When an m-ZrO$_{2}$ (100) slab in vacuum (P21/c, 6 cation layers) (bare 2×1 slab) is calculated with r²SCAN+rVV10 (remark: not checked against measurements; the k-mesh can miss a band edge), the EA (bulk band edge, mean of both faces) is 3.64 eV. We ran r²SCAN+rVV10 on a substrate-free HfO$_{2}$ film with a thickness of 2 cation layers, cut parallel to the (100) plane of the polar Pca21 crystal (c-axis polarization, substitution of 2 F for one O on both sides of the slab (2 per side, cell area 25 Å²)) (remark: not checked against measurements; the k-mesh can miss a band edge) and found that its EA (bulk band edge, mean of both faces) is 4.71 eV. We ran r²SCAN+rVV10 on an m-Hf$_{0.5}$Zr$_{0.5}$O$_{2}$ (100) slab in vacuum (P21/c, 6 cation layers) (alternating Hf and Zr planes, 2 HCl adsorbed per 27 Å² cell on each surface) (remark: not checked against measurements; sensitive to the arrangement of H; the k-mesh can miss a band edge) and found that its EA (bulk band edge, mean of both faces) is 4.36 eV. When a free-standing (112) film of 6 cation layers cut from anatase (I41/amd) TiO2 (at +2% biaxial strain, bare) is calculated with one-shot HSE06 on r²SCAN+rVV10 orbitals and geometries (remark: not checked against measurements; one-shot gaps come out too wide in this compound; the k-mesh can miss a band edge), the E$_{vac}$ − E$_{CBM}$ averaged over both faces is 4.61 eV and the calculated E$_{gap}$ (counting any surface states) is 4.22 eV. When a free-standing (0001) film of 10 cation layers cut from layered hexagonal (P63/mmc) ZnO (3.4 x 3.4 x 4.4 Å reference cell for hkl, uncovered surfaces) is calculated with one-shot HSE06 on r²SCAN+rVV10 orbitals and geometries (remark: not checked against measurements; the k-mesh can miss a band edge), the EA (bulk band edge, mean of both faces) is 3.96 eV. We ran r²SCAN+rVV10 on a free-standing (10-10) film of 6 cation layers cut from wurtzite (P63mc) GaN (2×1 cell, with 2 HCl taken up on each face per 33 Å² cell) (remark: not checked against measurements; sensitive to the arrangement of H; the k-mesh can miss a band edge) and found that its EA (bulk band edge, mean of both faces) is 5.37 eV. We ran r²SCAN+rVV10 on a free-standing (10-11) film of 6 cation layers cut from hexagonal (P-3m1) La2O3 (3.9 x 3.9 x 6.1 Å reference cell for hkl, uncovered surfaces) (remark: not checked against measurements; the k-mesh can miss a band edge) and found that its EA (bulk band edge, mean of both faces) is -1.90 eV. When a (210) slab in vacuum with 14 cation layers cleaved from bulk rock-salt MgO (space group Fm-3m) (bare surfaces) is calculated with r²SCAN+rVV10 (remark: not checked against measurements; the k-mesh can miss a band edge), the EA (bulk band edge, mean of both faces) is -0.15 eV. We ran HSE06 on r²SCAN+rVV10 geometries on a free-standing (110) film of 5 cation layers cut from zinc blende (F-43m) AlN (4.4 x 4.4 x 4.4 Å reference cell for hkl, uncovered surfaces) (remark: not checked against measurements; the k-mesh can miss a band edge) and found that its EA (bulk band edge, mean of both faces) is 2.49 eV. We ran one-shot HSE06 on r²SCAN+rVV10 orbitals and geometries on a (100)-oriented freestanding β-Ga$_{2}$O$_{3}$ (C2/m) film 3 cation layers thick (12.2 x 3.0 x 5.8 Å reference cell for hkl, uncovered surfaces) (remark: not checked against measurements; the k-mesh can miss a band edge) and found that its E$_{vac}$ − E$_{CBM}$(bulk) at the surface with the higher vacuum level is 6.10 eV and its electron affinity χ of the lower-E$_{vac}$ face, referenced to the bulk conduction band minimum is 4.05 eV.